{"compound": "SnSiO4", "space_group": "C2221", "system": "(110) surface, 15.4 Å film", "method": "HSE06 hybrid DFT", "calculated minimum vertical band gap [eV]": 4.626}